Calculated properties

formula  space group  case  theory  remark  result
δ-Ni₃Sb (110)  -  no spin  DFT-r2SCAN  -  work function 4.53 eV
trigonal CaCoIO₆ (101̄1)  P312  no spin  DFT-r2SCAN  may be polar  surface energy 1.21 J/m^2